Calculated properties

Compound, Case, Method, Remark, Result
a 6-atom Ir cluster on bare TaC(100), "lowest form found, unreacted with the surface", r2SCAN+rVV10, this method missed its lab check, binding energy per atom against isolated adatoms (positive if bound) 0.84 eV; energy per atom relative to the bulk metal 1.06 eV; binding energy per atom against free atoms (positive if bound) 6.52 eV; energy to split into adsorbed clusters of 4 and 2 atoms 0.81 eV; energy to split into adsorbed clusters of 3 and 3 atoms 0.64 eV
bare C54-TiSi2(001), "reacted XeF2 (split into Xe (on Ti) and 2 × F (on Ti)), coverage 0.64 per nm²", r2SCAN on r2SCAN+rVV10 geometries, "the thin slab distorts; the surface is metastable, as it has a lower form; other products may be lower", work function with the adsorbate 4.34 eV
clean (0001) facet of Ru, "reaction Hf(NMe2)4 → Hf(NMe2)3* + NMe2* (Hf(NMe2)4 = tetrakis(dimethylamido)hafnium) at a full inhibitor layer of iodoethane (bound by EtI → C2H4* + I* + ½ H2; 2.5 per nm²), 1.57 nm² surface unit cell", r2SCAN+rVV10, "not checked against measurements; from a constrained structure, not a true saddle; the inhibitors move aside, over an unknown barrier", "transition-state energy (relative to the separated reactants) 0.98 eV; activation barrier (from the adsorbed state) 1.99 eV; shift of the transition-state energy by the inhibitor (inhibited less uninhibited surface, each at its best site) 4.18 eV"
bare Si(100) in the p(2×2) buckled-dimer reconstruction, "C atom (bonded to 3 H and Si; one of 3 alike) of intact adsorbed SiMe3(OMe), at a coverage of 0.85/nm²", r2SCAN ΔSCF on r2SCAN+rVV10 geometries, "its lab check passed, but had no case like this; at best metastable, as a reacted form is lower", "core-level C 1s binding energy (from the vacuum level of the adsorbate-free surface, calibrated to one measured line) 289.65 eV"
gaseous Hf(O)H⁺, "triplet, rearranged, cation of: hydridooxohafnium", ωB97M-V//ωB97X-D3(BJ), -, electronic energy of the singlet relative to the triplet 0.15 eV
clean (0001) facet of Co, "reaction Ru(EtCp)2 → C14H17Ru* + H* (by C-H scission; Ru(EtCp)2 = bis(ethylcyclopentadienyl)ruthenium) at a full inhibitor layer of (dimethylamino)trimethylsilane (bound by SiMe3(NMe2) → SiC5H14N* + ½ H2; 2.0 per nm²), 10 Pa gas pressure, 1.47 nm² cell", transition-state theory on rev-vdW-DF2//r2SCAN+rVV10, "not checked against measurements; the inhibitors move aside, over an unknown barrier; with estimated vibrations", Arrhenius activation energy of the reaction from the adsorbed state (250 °C) 0.91 eV; log10 of the rate constant of the reaction from the adsorbed state in s⁻¹ (250 °C) 4.3; log10 of the reverse rate constant in s⁻¹ (250 °C) 8.1; log10 of the reaction probability per collision (250 °C) -7.4
"a-Si2N2O surface with 1.7 NH2 nm⁻², 3.4 OH nm⁻² and 3.4 NH nm⁻²", "PCl3 adsorbed, 10 Pa gas pressure, 1.18 nm² cell", transition-state theory on rev-vdW-DF2//r2SCAN+rVV10, not checked against measurements; one patch of a glass that a learned potential made; the slab has a lower form, "log10 of the equilibrium fractional coverage by the intact molecule, ignoring reactions (250 °C) -8.0"
the reactant complex of the gas-phase reaction MoOF4 + cyclo[OSiH2OSiH2OSiH2] → MoO(OSiH2OSiH2OSiH2F)F3, singlet; second reactant: a molecular model of a siloxane ring of three Si; surface modeled: silica, ωB97X-D3(BJ), -, entropy at 298 K and 1 bar relative to the separated reactants -160.1 J/(mol K); total Hirshfeld charge on the first reactant's atoms -0.03 e
layered Ruddlesden-Popper perovskite Ca2TiO4, "(001) film coherently strained by +2% in plane, P42/ncm, undistorted RP cell frame with a ≤ b", DFT-LDA, not checked against measurements, lattice constant a 3.848 Å; lattice constant b 3.848 Å; lattice constant c 11.322 Å; volume per formula unit 83.83 Å³; mean bond angle at the anions that join octahedra 169.2 degrees
vapor-phase ligand metathesis of RhH(CO)4 with Al(CH3)3 giving Rh(CH3)(CO)4 and AlH(CH3)2, -, r2SCAN-D4 on a saddle from the learned potential OrbMol-v2, not checked against measurements; DFT didn't confirm this saddle, transition-state electronic energy relative to the separated reactants (singlet path) 167.9 kJ/mol
gas-phase reaction ZnH(OtBu) → ZnH + OtBu, -, r2SCAN-D4//PBE0-D3(BJ), not checked against measurements, bond dissociation enthalpy at 298 K 356.3 kJ/mol
m-ZrO2, "Si_Zr, charge +1, spin 1/2, about C1 symmetry, nucleus: Si with 4 O at 1.62 to 1.70 Å, part of the defect, 3.35 Å from the atom with the most spin", PBEsol on HSE06 geometries, the isotropic part lacks core polarization, isotropic ²⁹Si hyperfine coupling a 1.25 MHz; axial ²⁹Si hyperfine coupling b (A∥ = a + 2b) -0.35 MHz